Calculated properties

Q: What does r²SCAN+D4 give for Ge$_2$As$_2$Te (No. 9)?
A: The energy of formation is -0.01 eV per atom.

Task: estimate the PBEsol, with HSE06's band energies result for NaH (No. 194) (carriers: holes).
Answer: holes' density-of-states mass on HSE06's bands 6.96 mₑ

Q: What does r²SCAN+rVV10 give for Ag$_3$SBr$_4$Cl (No. 8) (non-spin-polarized)?
A: The calculated least direct gap is 1.69 eV.

Task: estimate the phonons alone in r²SCAN, at 300 K result for Li$_9$MgB$_9$ (No. 187).
Answer: mean free path of electrons at 300 K in r2SCAN 17.7 nm

Q: What does r²SCAN, averaged at 300 K give for Cu$_2$ZrS$_3$ (No. 51)?
A: The mean hole mass is 0.50 mₑ.

Task: estimate the r²SCAN+rVV10 result for KTaTe$_2$ (No. 160).
Answer: energy of formation -0.65 eV per atom

Task: estimate the r2SCAN meta-GGA result for double perovskite Ba$_2$CdTeO$_6$.
Answer: energy of formation -2.17 eV per atom

Q: What does r2SCAN meta-GGA give for Sr4CoTaO8 (Cmmm)?
A: The energy of formation is -2.90 eV per atom.